First-principles data

Crystal & Space group & Case & Functional & Remark & Result \\
\hline
transition state of the gas-phase oxidative addition Pt(acac)2 + Si2H6 → Pt(SiH3)2(acac)2 & - & singlet path; acac: acetylacetonate & ωB97X-D3(BJ) & - & r_Si–Si (bond being broken) 2.46 Å; MBO(Si–Si) for the bond being broken 0.90; Pt···Si separation in the nascent bond 2.63 Å \\
the reaction TiBr4* + Al* → TiBr3* + AlBr* on Al-terminated Al3Ti(110) & - & - & RPBE//rev-vdW-DF2 & this method puts whole depositions too far uphill; the program warned about an electronic state & reaction energy for separately adsorbed reactants and products -0.26 eV \\
In-Zn-O in the amorphous phase (In:Zn at. ratio 1:1) & - & In atom (neighbours O at 2.05, 2.07, 2.09 and 2.10 Å; nearest metal Zn at 3.12 Å; 2.29 Å from the defect) at an O vacancy (charge +2; the missing O was bonded to 2 In and 2 Zn; nearest metals Zn at 2.1 Å, In at 2.3 Å, In at 2.5 Å, Zn at 3.0 Å and Zn at 3.1 Å) & DFT-r2SCAN & such values missed their lab check, which had only other elements; a learned potential made the glass & ¹¹⁵In quadrupolar coupling constant C_Q 239 MHz; EFG asymmetry parameter η 0.61 \\
Re–Re pair (neutral atoms, isolated) & - & lowest electronic state found, head-on collision, by centre-of-mass energy & scalar-relativistic LDA & not checked against measurements; lacks spin-orbit coupling, which matters here & minimum interatomic separation R$_{min}$ in a collision at 1 eV 1.653 Å; minimum interatomic separation R$_{min}$ in a collision at 3 eV 1.619 Å; minimum interatomic separation R$_{min}$ in a collision at 10 eV 1.530 Å; minimum interatomic separation R$_{min}$ in a collision at 30 eV 1.393 Å; minimum interatomic separation R$_{min}$ in a collision at 100 eV 1.190 Å \\
gas-phase dissociation c-C5F10 → C5F9 (SMILES F[C]1C(F)(F)C(F)(F)C(F)(F)C1(F)F) + F & - & parent molecule: decafluorocyclopentane & B2GP-PLYP-D3(BJ)//ωB97X-D3(BJ) & not checked against measurements & energy required to break the bond at T = 0 K 4.67 eV \\
octafluorocyclobutane adsorbed on a free monolayer of h-BN & - & coverage 0.74 per nm², intact & RPBE-D3//r2SCAN+rVV10 & not checked against measurements & adsorption energy, defined as E(adsorbate/surface) − E(surface) − E(free adsorbate) -0.19 eV \\
InGaZnO$_{4}$ (amorphous) & - & O atom (bonded to 3 In and 1 Ga; to 2 In and 1 Ga without the defect; 3.71 Å from the defect) at an O vacancy holding two H (charge 0; as one H on metal and a hydroxyl; the missing O was bonded to 3 In; nearest metals In at 2.0 Å, In at 2.1 Å, In at 2.3 Å, Zn at 3.0 Å and Zn at 3.2 Å) & LAK on r2SCAN geometries & such values missed their lab check; a learned potential made the glass; it may ionize in a larger cell; includes a lasting rearrangement of the glass & ¹⁷O NMR quadrupolar coupling parameter C_Q -3.50 MHz \\
Ga$_{2}$O$_{3}$ (amorphous) & - & Ga atom (bonded to 4 O at 1.81 to 1.93 Å) (the lower in coupling of 2 such), defect-free, quenched sample 2 & LAK on r2SCAN geometries & such values missed their lab check; a learned potential made the glass; the sign means little, as η is near 1 & ⁷¹Ga NMR quadrupolar coupling parameter C_Q -19.8 MHz \\
alpha-quartz SiO$_{2}$ & P3$_{2}$21 & substitutional Pt on the Si site (PtSi), charge +1, spin 1/2, about C2 symmetry, nucleus: O with 1 Si at 1.68 Å and 1 Pt at 1.83 Å, 1.83 Å from the atom with the most spin, mean of 2 alike & DD-PBE0 on HSE06 geometries & the ground state is unsure & isotropic ¹⁷O hyperfine constant A$_{iso}$ 2.28 MHz; axial component of the ¹⁷O hyperfine tensor, (A∥ − A$_{iso}$)/2 -25.9 MHz; electric quadrupole interaction constant eQV_zz/h of O-17 -7.71 MHz; site spin magnetisation (Voronoi-cell integration) 0.054 electrons \\
TiC & Fm$\bar{3}$m & slip by 1/2[1-10] on (110), under 2% compressive biaxial strain in the plane & LDA on r2SCAN geometries & not checked against measurements & unstable stacking-fault energy, relaxed only along the normal 2945 mJ/m² \\
(001) facet of SnF$_{4}$ & - & reaction Sn(CH3)* + F* + Al(CH3)3(g) → Sn(CH3)2* + AlF(CH3)2(g) at a top Sn atom (originally bonded to 6 F), 1.65 nm² cell & RPBE//r2SCAN+rVV10 & not checked against measurements; a state may be metastable & ligand uptake energy (negative = exothermic) 0.21 eV \\
gas-phase reaction ZnF2 + NH3 → ZnF(NH2) + HF & - & - & transition-state theory on CCSD(T)//PBE0-D3(BJ) & not checked against measurements; the saddle lies below the separated products; the reactants first form a complex; the barrier from the reactants' complex may be much higher & decadic logarithm of the rate per molecule (s⁻¹) at T = 200 °C with 100 Pa of the co-reactant 4.2; decadic logarithm of the rate per molecule (s⁻¹) at T = 300 °C with 100 Pa of the co-reactant 4.8; decadic logarithm of the rate per molecule (s⁻¹) at T = 400 °C with 100 Pa of the co-reactant 4.7 \\